First-principles data

With LAK on r²SCAN geometries, we obtain for a Ga atom (bonded to 4 O at 1.83 to 1.91 Å) (the lower in coupling of 2 such) in amorphous In-Ga-Zn oxide (In:Ga:Zn = 1:2:1) (defect-free, quenched sample 3) (remark: such values missed their lab check; a learned potential made the glass) a NQCC C_Q for Ga-71 of 19.2 MHz.

Calculations on a Ga atom (with a share of the trapped electrons; neighbours O at 1.95, 2.03 and 2.03 Å; nearest metal Zn at 2.50 Å; 2.89 Å from the defect) at interstitial H (charge -1; as a hydroxyl; nearest metals Zn at 2.5 Å, In at 2.7 Å, In at 2.8 Å, Ga at 2.9 Å and Zn at 2.9 Å) in amorphous In-Ga-Zn-O (In:Ga:Zn = 2:2:1) with r2SCAN meta-GGA (remark: such values missed their lab check; a learned potential made the glass; it may ionize in a larger cell; metals trap two of the electrons, and in HSE06 such forms are almost never as stable as charge +1; includes a lasting rearrangement of the glass) yield a NQCC C_Q for Ga-71 of -22.3 MHz and a quadrupolar asymmetry parameter η_Q of 0.81.

Calculations on a Ga atom (bonded to 5 O; 3.37 Å from the defect) at interstitial H (charge -1; as a hydroxyl; nearest metals Zn at 2.4 Å, Ga at 2.7 Å, In at 2.8 Å, In at 2.9 Å and Zn at 3.3 Å) in amorphous form of InGaZnO4 with LAK on r²SCAN geometries (remark: such values missed their lab check; a learned potential made the glass; metals trap two of the electrons, and in HSE06 such forms are almost never as stable as charge +1; includes a lasting rearrangement of the glass) yield a NQCC C_Q for Ga-71 of 14.1 MHz.

Calculations on a Ga atom (bonded to 5 O; 3.73 Å from the defect) at an O vacancy holding one H (charge +1; as H on metal; the missing O was bonded to 3 In; nearest metals In at 2.1 Å, In at 2.2 Å, In at 2.4 Å, In at 3.1 Å and In at 3.2 Å) in amorphous In-Ga-Zn oxide (In:Ga:Zn = 4:2:3) with r2SCAN meta-GGA (remark: such values missed their lab check; a learned potential made the glass) yield a NQCC C_Q for Ga-71 of -12.2 MHz and a quadrupolar asymmetry parameter η_Q of 0.88.

Calculations on a Ga atom (bonded to 4 O; 3.94 Å from the defect) at an O vacancy holding two H (charge 0; as two H on metals; the missing O was bonded to 1 Ga and 3 Zn; nearest metals Ga at 1.9 Å, Zn at 2.0 Å, Zn at 2.0 Å, Zn at 2.3 Å and Ga at 3.4 Å) in amorphous In-Ga-Zn-O (In:Ga:Zn = 1:3:6) with LAK on r²SCAN geometries (remark: such values missed their lab check; a learned potential made the glass) yield a NQCC C_Q for Ga-71 of 17.5 MHz.

With LAK on r²SCAN geometries, we obtain for a Ga atom (bonded to 4 O; 3.40 Å from the defect) at an O vacancy holding one H (charge +1; as H on metal; the missing O was bonded to 2 In and 2 Zn; nearest metals Zn at 1.8 Å, Zn at 2.0 Å, In at 2.3 Å, In at 2.6 Å and Ga at 3.4 Å) in amorphous In-Ga-Zn-O (In:Ga:Zn = 2:1:1) (remark: such values missed their lab check; a learned potential made the glass) a NQCC C_Q for Ga-71 of -16.2 MHz.

Calculations on a Ga atom (neighbours O at 1.83, 1.89 and 1.92 Å; H at 1.60 Å; nearest metal Zn at 2.81 Å; 1.6 Å from the defect) at an O vacancy holding two H (charge 0; as two H on metals; the missing O was bonded to 1 Ga and 3 Zn; nearest metals Ga at 1.8 Å, Zn at 2.0 Å, Zn at 2.2 Å, Zn at 2.2 Å and Ga at 3.0 Å) in amorphous In-Ga-Zn-O (In:Ga:Zn = 1:3:2) with LAK on r²SCAN geometries (remark: such values missed their lab check; a learned potential made the glass) yield a NQCC C_Q for Ga-71 of -17.9 MHz and a quadrupolar asymmetry parameter η_Q of 0.59.

Calculations on a Ga atom (bonded to 4 O; 3.71 Å from the defect) at an O vacancy holding one H (charge +1; as H on metal; the missing O was bonded to 4 In; nearest metals In at 2.1 Å, In at 2.2 Å, In at 2.3 Å, Ga at 3.3 Å and In at 3.6 Å) in indium gallium oxide (amorphous, 1 In per 2 Ga) with r2SCAN meta-GGA (remark: such values missed their lab check; a learned potential made the glass) yield a NQCC C_Q for Ga-71 of 21.6 MHz and a quadrupolar asymmetry parameter η_Q of 0.43.